When cubic Sc2O in Fd-3m, #227 (spin-orbit: if heavy) is calculated with phonons alone in r2SCAN, at 300 K, the phonon-limited resistivity at 300 K is 79.91 μΩ cm and the mean free path of electrons at 300 K is 5.5 nm.
When trigonal Hf6In2N in P-3m1, #164 is calculated with r2SCAN (remark: the magnetic order is undecided), the net moment is 0.14 μB/atom.
When the (111) surface plane of M6C-type W3Fe3C is calculated with r2SCAN, the surface energy is 2.62 J/m2.
When ZrCuSiAs-type LaZnAsO in P4/nmm, #129 (temperature: 300) is calculated with r2SCAN, the lattice thermal conductivity in its best direction at 300 K by the Boltzmann equation in r2SCAN is 7.61 W/(m K), the mean lattice thermal conductivity with one isotope of each element at 300 K by the Boltzmann equation in r2SCAN is 6.17 W/(m K), the share of the heat-carrying phonons' scattering that is by four-phonon collisions in r2SCAN at 300 K is 7.3 %, the free path beyond which half of the heat is carried at 300 K by the Boltzmann equation in r2SCAN is 21.2 nm, the lattice thermal conductivity along a at 300 K by the Boltzmann equation in r2SCAN is 7.61 W/(m K) and the lattice thermal conductivity along b at 300 K by the Boltzmann equation in r2SCAN is 7.61 W/(m K).
When monoclinic BaSn3S4 in Pm, #6 is calculated with derived from AMSET without the carriers' screening of phonons (r2SCAN's bands fitted to HSE06's, with spin-orbit coupling), and from the phonons' Boltzmann equation (r2SCAN+rVV10), the peak figure of merit with holes at 600 K for the lattice scaled from 300 K is 0.372.
We ran r2SCAN on the (1-10) surface plane of triclinic BiPd2O4 in P-1, #2 and found that its surface energy is 0.85 J/m2.
We ran r2SCAN+U on tetragonal Mg30CoAlO32 in P4/mmm, #123 and found that its energy of formation is -2.98 eV/atom.
When monoclinic MgSnAsP in Cc, #9 is calculated with r2SCAN, the net moment is 0.00 μB/atom.
When rhombohedral Tb7MnBr12 in R-3, #148 is calculated with r2SCAN, the energy of formation is -1.75 eV/atom.
We ran Meep, on r2SCAN with the gap of HSE06 on tetragonal Mn2TeO6 in P4_2/mnm, #136 and found that its wire-grid extinction ratio at 365 nm is 18.7 dB and its wire-grid transmittance at 365 nm is 63 %.
We ran Boltzmann equation in the hybrid HSE06, with Cd's mass set to 24.3 on tetragonal BeCdGe2As4 in I-42m, #121 (temperature: 300, mass of: Cd, mass: 24.3) and found that its mean lattice thermal conductivity at 300 K by the Boltzmann equation in HSE06, with one element's mass changed is 27.01 W/(m K), its lattice thermal conductivity in its best direction at 300 K by the Boltzmann equation in HSE06, with one element's mass changed is 29.18 W/(m K), its lattice thermal conductivity in its worst direction at 300 K by the Boltzmann equation in HSE06, with one element's mass changed is 22.66 W/(m K), its ratio of the best direction's lattice thermal conductivity to the worst's at 300 K by the Boltzmann equation in HSE06, with one element's mass changed is 1.29, its mean lattice thermal conductivity with one isotope of each element at 300 K by the Boltzmann equation in HSE06, with one element's mass changed is 27.81 W/(m K) and its mean width of the phonons, as a share of their frequency, at 300 K by the Boltzmann equation in HSE06, with one element's mass changed is 0.50 %.
We ran r2SCAN+rVV10 on monoclinic Ag2CdSiSeS3 in Cm, #8 and found that its largest acousto-optic figure of merit for longitudinal sound is 23.21 10⁻¹⁵ s³/kg, its largest Brillouin figure n⁷p²/ρv is 861.4 10⁻⁹ m² s/kg, its change of the mean refractive index with pressure is 6.13 10⁻³ per GPa and its largest stress-optic coefficient is 67.8 per TPa.
When orthorhombic Cu2SiS3 in Cmc2_1, #36 is calculated with r2SCAN+rVV10, the shear modulus is 40 GPa and the Young's modulus is 104 GPa.
When the (10-1) surface plane of monoclinic Pt3Si4 in C2/m, #12 is calculated with r2SCAN, the work function is 4.90 eV.
When YbPSe3 in R-3 is calculated with r2SCAN+rVV10, the computed band gap is 0.10 eV.
We ran r2SCAN, from the optical spectrum on cubic ZrTiZn2 in Fm-3m, #225 and found that its plasma energy of the free electrons is 1.75 eV.